When tetragonal ScLaSb in I4/mmm, #139 is calculated with PBEsol, the crystal density is 6.12 g/cm³, the energy relative to competing phases is -22 meV/atom and the DOS(E_F) is 1.31 per eV per atom.
We ran HSE06 on RaCa2O3 in P-3m1 and found that its computed minimum direct band gap is 3.87 eV and its computed E_gap with SO coupling is 3.65 eV.
We ran r2SCAN+rVV10 on the (131) surface of Na2Ga2S3 in C2/m and found that its E_vac − E_VBM is 4.8 eV.
When the (210) surface of ZrTi2Ga5 in P4/mbm is calculated with r2SCAN+rVV10, the surface energy σ is 1.8 J m-2.
When tetragonal Pt₅MnGe in P4/mmm, #123 is calculated with r2SCAN, the equilibrium crystal shape (ECS) elongation is 1, the flatness of the equilibrium crystal shape is 1.2, the Wulff-shape surface energy Σγ_hkl A_hkl/ΣA_hkl is 1.666 J m-2, the formation energy E_f of 5 nm NPs is -0.268 eV atom⁻¹ and the degree of sphericity of the equilibrium crystal habit is 0.94.
We ran PBEsol on a (201)-oriented tetragonal MgTb₂Ge₂ surface in P4/mbm, #127 and found that its work function is 3.8 eV.
When HfSn2O6 in Pbcn is calculated with r2SCAN, the net magnetic moment μ is 0.0 μB per atom.
We ran r2SCAN on orthorhombic Ti₁₅CrN₈ in Imm2, #44 (without spin polarization) and found that its formation enthalpy is -1.4 eV atom⁻¹.
We ran r2SCAN+rVV10 on monoclinic Ag₁₆Cd₇Ge₈MoTe₈Se₂₄ in Cm, #8 and found that its formation enthalpy is -0.2 eV atom⁻¹.
We ran HSE06 on orthorhombic Mo₈Ga₇MnO₃₂ in Fmm2, #42 and found that its computed band-gap energy is 1.9 eV.
We ran r2SCAN on a dilute Zr impurity in monoclinic Mo₂V₂C₃ in C2/m, #12 and found that its enthalpy of dissolution per Zr atom is -1.16 eV, its Zr dissolution enthalpy under solute-saturated conditions is 0.64 eV and its lattice volume change per dissolved zirconium atom is 4.2 Å^3.
When K3Cu3As2 in R-3m is calculated with r2SCAN+rVV10, the formation enthalpy is -0.4 eV atom⁻¹.
When cubic In₃TeS₃ in I4̄3m, #217 is calculated with r2SCAN, the modulus of rigidity (G) is 27 GPa and the elastic modulus is 70 GPa.
When a (120)-oriented orthorhombic Ni₃As₂O₈ surface in Cmce, #64 is calculated with r2SCAN+U, the surface energy σ is 1.2 J m-2.
When a Ga_{Ti} center in Ruddlesden–Popper Ti₃Sr₄O₁₀ is calculated with the study of a defect (r2SCAN, against HSE06's band edges, with one trapped carrier's self-interaction removed), the defect formation energy E_f (E_F at midgap, most favorable chemical potentials) is -0.03 eV.
When trigonal Mn₂FeC₆N₆ in P3̄1m, #162 is calculated with r2SCAN, the crystal density is 2.68 g/cm³, the energy relative to competing phases is 191 meV/atom and the cohesive energy is 5.70 eV atom⁻¹.